Calculated properties

DFT (PBEsol) gives HfNbS4 (space group P2/m) (remark: doubtful: it includes the strain energy of another functional's geometry) a ΔHf of -1.32 eV per atom.
DFT-LDA predicts that the (010) surface of TiTaCoAl3 (space group Amm2) (5.6 Å film) (remark: doubtful) has a work function Φ of 3.92 eV.